SrAu₂ (P6/mmm) (partner: sapphire(0001)) was studied in r2SCAN+rVV10, where its work of adhesion to sapphire(0001) (r2SCAN+rVV10) equals 1.96 J/m2 and its r2SCAN+rVV10 adhesion-to-cohesion ratio on (0001) sapphire equals 0.94.
Hf₆CN₅ (C2/m) was studied in r2SCAN+rVV10, where its work of adhesion to sapphire(0001) (r2SCAN+rVV10) equals 1.48 J/m2, its r2SCAN+rVV10 interface energy with α-Al₂O₃(0001) equals 2.70 J/m2 and its r2SCAN+rVV10 adhesion-to-cohesion ratio on (0001) sapphire equals 0.36.